First-principles data

Formula	Space group	Theory	Remark	Result
Ca4Ru6O19	I23	DFT-r2SCAN	without LO-TO splitting	highest phonon wavenumber at q = 0 (without LO–TO splitting) 721 cm^-1
digallium pentatelluride	Cmc2₁	r²SCAN+rVV10 and r²SCAN	signs depend on the cell's orientation	piezoelectric tensor component e15 1.20 C/m2; piezoelectric tensor component e24 0.07 C/m2; piezoelectric tensor component e31 0.03 C/m2; piezoelectric tensor component e32 0.02 C/m2; piezoelectric tensor component e33 0.14 C/m2